Computed values

compound	symmetry	case	theory	remark	result
TiMo$_{3}$N$_{4}$	P$\bar{3}$m1, No. 164	(0001) in-plane biaxial strain of +2%	DFT (LDA)	-	ε$_{⊥}$ (normal to the (0001) plane) -1.091 %
HfMo$_{2}$N$_{3}$	P$\bar{3}$m1, No. 164	-	MACE-MPA-0 (machine-learned potential)	without LO-TO splitting	highest optical phonon frequency at Γ 548 1/cm
ordered Sn$_{0.5}$Si$_{0.5}$O$_{2}$	P2$_{1}$, No. 4	(010) in-plane biaxial strain of -1.5%	DFT (PBEsol)	-	d$_{max}$ from Si to its first coordination shell 1.642 angstrom; ε$_{⊥}$ (normal to the (010) plane) 0.363 %
MnCoGe	P63/mmc	-	PET-OMat-S (machine-learned potential)	-	average volume per atom 12.3 Å3/atom